Computed values

Compound & Symmetry & Case & Theory & Remark & Result \\
\hline
a-SiO$_{2}$ functionalized with OH at 4.1 groups/nm² & - & surface O atom (bonded to Si, and to Si of the adsorbate; 0.5 Å below the adsorbate-free surface's top heavy atom) beside the adsorbed product of the step O-H* + SiH3(NSi2H6) → O-SiH2(NSi2H6)* + H2, coverage 0.69 per nm² & HSE06 ΔSCF on r²SCAN+rVV10 geometries & its lab check passed, but had no case like this; one small patch, and a learned potential made the glass; the surface is metastable, as it has a lower form; the product may have lower forms & core-level O 1s binding energy (from the vacuum level of the adsorbate-free surface, calibrated to one measured line) 537.94 eV; core-level O 1s binding-energy shift (relative to the substrate's own line) -0.23 eV \\
pristine Ru(0001) & - & tetrakis(dimethylamido)hafnium adsorbed on a full inhibitor layer of pivalic acid (bound by tBuCOOH → C5H9O2* + ½ H2; 3.8 per nm²), less one molecule per cell,, 1.57 nm² cell & r²SCAN+rVV10 & not checked against measurements & molecular adsorption energy (negative if bound) -1.19 eV \\
gaseous SiClBrI2 & - & name: bromochlorodiiodosilane & ωB97M-V//ωB97X-D3(BJ) & - & I 5p share of the orbital emptied by vertical ionization 97 %; root-mean-square radius of the orbital emptied by vertical ionization 2.5 Å \\
NH$_{2}$-covered Si-terminated NbSi$_{2}$(10-12) & - & 1.53 nm² cell & rev-vdW-DF2 & - & work function (0.7 per nm²) 4.56 eV; mean Bader charge per adsorbate (0.7 per nm²) -0.70 e; work function (2.0 per nm²) 3.79 eV; mean Bader charge per adsorbate (2.0 per nm²) -0.72 e; work function (3.9 per nm²) 3.03 eV; mean Bader charge per adsorbate (3.9 per nm²) -0.74 e \\
bare TiN(100) & - & pentakis(dimethylamido)tantalum adsorbed, 1.16 nm² cell & transition-state theory on rev-vdW-DF2//r²SCAN+rVV10 & not checked against measurements; crowded by its periodic images & Arrhenius activation energy of molecular desorption (250 °C) 1.34 eV; log10 of the rate constant of molecular desorption in s⁻¹ (150 °C) 7.8; log10 of the rate constant of molecular desorption in s⁻¹ (250 °C) 10.8; log10 of the rate constant of molecular desorption in s⁻¹ (350 °C) 12.9 \\
the Si-terminated fluorite CoSi2(111) / Si-terminated fluorite NiSi2(111) junction & - & listed from the bottom up, strained by up to 0.7%, close-packed rows parallel & r2SCAN & this method missed its lab check; an idealized interface & work of adhesion (between the lower CoSi2 and the upper NiSi2) 3.03 J/m² \\
SiICH2CHCH2* → SiCH2CHCH2* + I* on the Si-terminated CoSi2(111) surface & - & - & harmonic transition-state theory on optB88-vdW//rev-vdW-DF2 & the same calculation in rev-vdW-DF2 missed its lab check on barriers & log10 of the forward rate constant in s⁻¹ (200 °C) 8.8; log10 of the forward rate constant in s⁻¹ (300 °C) 9.6; log10 of the forward rate constant in s⁻¹ (400 °C) 10.2; log10 of the backward rate constant in s⁻¹ (300 °C, per site at unit coverages) 7.0 \\
TiSi$_{2}$ & Cmcm & stoichiometric crystal & PBEsol + transition-state theory with r²SCAN vibrations & the same calculation in r2SCAN missed its lab check on diffusion in compounds; leaves out a mechanism that could be faster; a lower path may exist & Arrhenius activation energy at 300 °C of the net-transport (not tracer) diffusivity of Si (along a) 1.73 eV; log10 of the net-transport (not tracer) diffusivity of Si in cm²/s at 100 °C (along a) -24.6; log10 of the net-transport (not tracer) diffusivity of Si in cm²/s at 300 °C (along a) -16.5; log10 of the net-transport (not tracer) diffusivity of Si in cm²/s at 400 °C (along a) -14.3 \\